DFT results

At4Ca4Cl3F (I-42m) by HSE06+D3 (remark: doubtful: the cell and its end members may not have kept one structure) → mixing enthalpy with respect to P4/nmm CaFAt and P4/nmm CaClAt 43.20 meV atom⁻¹